[r2SCAN meta-GGA] amorphous oxide with a metal composition of In:Ga:Zn = 2:1:2, O atom (bonded to 3 In and 1 Zn; 3.08 Å from the defect) at an O vacancy (charge +2; the missing O was bonded to 2 In and 1 Zn; nearest metals In at 2.3 Å, In at 2.4 Å, Zn at 2.8 Å, In at 2.8 Å and In at 3.1 Å) (remark: not checked against measurements; a learned potential made the glass; without the cell's charged background, about 0.2 eV higher per unit of positive charge; with the core hole its sign may differ): initial-state chemical shift of the O 1s binding energy from its mean in the defect-free film = 0.30 eV, O 1s binding energy shift without final-state effects, relative to the same atom in the absence of the defect = 0.10 eV
[r2SCAN meta-GGA] amorphous InGaZnO4, O atom (neighbours Zn at 2.00 Å (which has 4 O), In at 2.10 Å (5 O), Ga at 2.16 Å (5 O), In at 2.19 Å (5 O); 2.13 Å from the defect) at an O vacancy holding one H (charge +1; as H on metal; the missing O was bonded to 1 In, 2 Ga and 1 Zn; nearest metals Ga at 1.8 Å, Zn at 2.1 Å, In at 2.3 Å, Ga at 2.3 Å and Ga at 3.4 Å) (remark: not checked against measurements; a learned potential made the glass; without the cell's charged background, about 0.2 eV higher per unit of positive charge; with the core hole its sign may differ): initial-state chemical shift of the O 1s binding energy from its mean in the defect-free film = 0.86 eV, O 1s binding energy shift without final-state effects, relative to the same atom in the absence of the defect = 1.08 eV
[r2SCAN meta-GGA] amorphous In2O3, O atom (bonded to 4 In; to 3 In without the defect; 3.92 Å from the defect) at an O vacancy holding one H (charge +1; as H on metal; the missing O was bonded to 4 In; nearest metals In at 1.8 Å, In at 2.6 Å, In at 2.6 Å, In at 3.6 Å and In at 3.6 Å) (remark: not checked against measurements; a learned potential made the glass; includes a lasting rearrangement of the glass; without the cell's charged background, about 0.2 eV higher per unit of positive charge; with the core hole its sign may differ): initial-state chemical shift of the O 1s binding energy from its mean in the defect-free film = -0.06 eV, O 1s binding energy shift without final-state effects, relative to the same atom in the absence of the defect = 0.24 eV
[r2SCAN meta-GGA] amorphous oxide with a metal composition of In:Ga:Zn = 1:1:2, O atom (bonded to 1 Ga and 2 Zn; 3.83 Å from the defect) at an O vacancy (charge +2; the missing O was bonded to 1 In, 1 Ga and 2 Zn; nearest metals Zn at 2.4 Å, Zn at 2.4 Å, Ga at 2.6 Å, Zn at 3.3 Å and Ga at 3.4 Å) (remark: not checked against measurements; a learned potential made the glass; includes a lasting rearrangement of the glass; without the cell's charged background, about 0.2 eV higher per unit of positive charge; with the core hole its sign may differ): initial-state chemical shift of the O 1s binding energy from its mean in the defect-free film = -0.64 eV, O 1s binding energy shift without final-state effects, relative to the same atom in the absence of the defect = -0.22 eV
[r2SCAN meta-GGA] amorphous oxide with a metal composition of In:Ga:Zn = 3:1:2, O atom (bonded to 2 In and 1 Zn; to 3 In without the defect; 3.90 Å from the defect) at an O vacancy (charge +2; the missing O was bonded to 2 In and 1 Zn; nearest metals Zn at 2.0 Å, In at 2.3 Å, In at 2.6 Å, Ga at 3.2 Å and Zn at 3.3 Å) (remark: not checked against measurements; a learned potential made the glass; without the cell's charged background, about 0.2 eV higher per unit of positive charge; with the core hole its sign may differ): initial-state chemical shift of the O 1s binding energy from its mean in the defect-free film = -0.59 eV, O 1s binding energy shift without final-state effects, relative to the same atom in the absence of the defect = -0.11 eV
[r2SCAN meta-GGA] a-InZnO (In:Zn = 1:5), O atom (bonded to 4 Zn; 3.49 Å from the defect) at an O vacancy (charge 0; the missing O was bonded to 4 Zn; nearest metals Zn at 1.5 Å, Zn at 1.8 Å, Zn at 2.0 Å, Zn at 2.4 Å and Zn at 3.2 Å) (remark: not checked against measurements; a learned potential made the glass; with the core hole its sign may differ): initial-state chemical shift of the O 1s binding energy from its mean in the defect-free film = 0.06 eV, O 1s binding energy shift without final-state effects, relative to the same atom in the absence of the defect = -0.04 eV
[r2SCAN meta-GGA] a-InZnO (In:Zn = 1:3), O atom (neighbours Zn at 1.95 Å (which has 4 O), Zn at 2.07 Å (4 O), Zn at 2.08 Å (4 O), In at 2.11 Å (5 O); 2.44 Å from the defect) at an O vacancy (charge 0; the missing O was bonded to 3 In and 1 Zn; nearest metals In at 2.0 Å, In at 2.0 Å, In at 2.7 Å, Zn at 2.7 Å and Zn at 2.9 Å) (remark: not checked against measurements; a learned potential made the glass; it may ionize in a larger cell; with the core hole its sign may differ): initial-state chemical shift of the O 1s binding energy from its mean in the defect-free film = 0.62 eV, O 1s binding energy shift without final-state effects, relative to the same atom in the absence of the defect = 0.47 eV
[r2SCAN meta-GGA] amorphous oxide with a metal composition of In:Ga:Zn = 4:2:3, O atom (bonded to 3 In and 1 Zn; 2.24 Å from the defect) at interstitial H (charge +1; as a hydroxyl; nearest metals Zn at 2.3 Å, Zn at 2.4 Å, Zn at 2.4 Å, In at 2.5 Å and Ga at 3.0 Å) (remark: not checked against measurements; a learned potential made the glass; without the cell's charged background, about 0.2 eV higher per unit of positive charge; with the core hole its sign may differ): initial-state chemical shift of the O 1s binding energy from its mean in the defect-free film = -0.20 eV, O 1s binding energy shift without final-state effects, relative to the same atom in the absence of the defect = 0.02 eV
[r2SCAN meta-GGA] a-InGaO (In:Ga = 3:1), O atom (bonded to 1 In and 2 Ga; 2.87 Å from the defect) at interstitial H (charge -1; as H on metal; nearest metals In at 1.8 Å, In at 2.0 Å, Ga at 2.4 Å, In at 2.9 Å and In at 3.5 Å) (remark: not checked against measurements; a learned potential made the glass; usually not the lowest form at this charge; includes a lasting rearrangement of the glass; without the cell's charged background, about 0.2 eV higher per unit of positive charge; with the core hole its sign may differ): initial-state chemical shift of the O 1s binding energy from its mean in the defect-free film = 0.56 eV, O 1s binding energy shift without final-state effects, relative to the same atom in the absence of the defect = 0.23 eV
[r2SCAN meta-GGA] a-InZnO (In:Zn = 2:1), O atom (bonded to 4 In; 3.94 Å from the defect) at interstitial H (charge +1; as a hydroxyl; nearest metals Zn at 2.4 Å, Zn at 2.5 Å, In at 2.6 Å, In at 2.7 Å and In at 2.9 Å) (remark: not checked against measurements; a learned potential made the glass; without the cell's charged background, about 0.2 eV higher per unit of positive charge; with the core hole its sign may differ): initial-state chemical shift of the O 1s binding energy from its mean in the defect-free film = -0.23 eV, O 1s binding energy shift without final-state effects, relative to the same atom in the absence of the defect = 0.17 eV
[r2SCAN meta-GGA] a-InGaO (In:Ga = 1:1), O atom (bonded to 3 In and 1 Ga; 2.66 Å from the defect) at interstitial H (charge +1; as a hydroxyl; nearest metals Ga at 2.4 Å, In at 2.7 Å, Ga at 2.8 Å, In at 2.9 Å and In at 3.1 Å) (remark: not checked against measurements; a learned potential made the glass; includes a lasting rearrangement of the glass; without the cell's charged background, about 0.2 eV higher per unit of positive charge; with the core hole its sign may differ): initial-state chemical shift of the O 1s binding energy from its mean in the defect-free film = 0.38 eV, O 1s binding energy shift without final-state effects, relative to the same atom in the absence of the defect = 0.26 eV
[r2SCAN meta-GGA] amorphous oxide with a metal composition of In:Ga:Zn = 2:3:1, O atom (bonded to 2 In and 1 Ga; 2.25 Å from the defect) at an O vacancy holding two H (charge +2; as one H on metal and a hydroxyl; the missing O was bonded to 2 In, 1 Ga and 1 Zn; nearest metals Ga at 1.8 Å, In at 2.2 Å, Zn at 2.5 Å, In at 2.5 Å and In at 3.6 Å) (remark: not checked against measurements; a learned potential made the glass; without the cell's charged background, about 0.2 eV higher per unit of positive charge; with the core hole its sign may differ): initial-state chemical shift of the O 1s binding energy from its mean in the defect-free film = 0.18 eV, O 1s binding energy shift without final-state effects, relative to the same atom in the absence of the defect = 0.46 eV
[r2SCAN meta-GGA] amorphous In-Ga-Zn oxide (In:Ga:Zn = 2:1:1), O atom (bonded to 2 In, 1 Ga and 1 Zn; 3.32 Å from the defect) at an O vacancy (charge 0; the missing O was bonded to 1 In and 2 Ga; nearest metals Ga at 1.6 Å, Ga at 1.6 Å, In at 2.1 Å, Zn at 3.2 Å and In at 3.2 Å) (remark: not checked against measurements; a learned potential made the glass; with the core hole its sign may differ): initial-state chemical shift of the O 1s binding energy from its mean in the defect-free film = -0.04 eV, O 1s binding energy shift without final-state effects, relative to the same atom in the absence of the defect = 0.06 eV
[r2SCAN meta-GGA] amorphous oxide with a metal composition of In:Ga:Zn = 1:3:6, O atom (neighbours Zn at 1.86 Å (which has 3 O), Ga at 1.90 Å (4 O), Zn at 1.99 Å (4 O), Zn at 2.07 Å (3 O); 2.73 Å from the defect) at an O vacancy holding one H (charge +1; as H on metal; the missing O was bonded to 1 Ga and 2 Zn; nearest metals Ga at 1.8 Å, Zn at 1.9 Å, Zn at 2.3 Å, Zn at 2.6 Å and Ga at 3.3 Å) (remark: not checked against measurements; a learned potential made the glass; without the cell's charged background, about 0.2 eV higher per unit of positive charge; with the core hole its sign may differ): initial-state chemical shift of the O 1s binding energy from its mean in the defect-free film = 0.92 eV, O 1s binding energy shift without final-state effects, relative to the same atom in the absence of the defect = 0.67 eV
[r2SCAN meta-GGA] amorphous In-Ga-Zn oxide (In:Ga:Zn = 10:1:1), O atom (bonded to 4 In; 3.52 Å from the defect) at interstitial H (charge +1; as a hydroxyl; nearest metals In at 2.5 Å, In at 2.6 Å, In at 2.8 Å, In at 2.9 Å and In at 2.9 Å) (remark: not checked against measurements; a learned potential made the glass; the structure isn't a minimum in HSE06; includes a lasting rearrangement of the glass; without the cell's charged background, about 0.2 eV higher per unit of positive charge; with the core hole its sign may differ): initial-state chemical shift of the O 1s binding energy from its mean in the defect-free film = 0.13 eV, O 1s binding energy shift without final-state effects, relative to the same atom in the absence of the defect = -0.08 eV
[r2SCAN meta-GGA] amorphous oxide with a metal composition of In:Ga:Zn = 1:2:1, O atom (bonded to 2 In, 1 Ga and 1 Zn; 3.13 Å from the defect) at an O vacancy (charge +2; the missing O was bonded to 1 In and 2 Ga; nearest metals In at 1.8 Å, Ga at 2.1 Å, Ga at 2.9 Å, Zn at 3.2 Å and Ga at 3.3 Å) (remark: not checked against measurements; a learned potential made the glass; without the cell's charged background, about 0.2 eV higher per unit of positive charge; with the core hole its sign may differ): initial-state chemical shift of the O 1s binding energy from its mean in the defect-free film = 0.12 eV, O 1s binding energy shift without final-state effects, relative to the same atom in the absence of the defect = -0.11 eV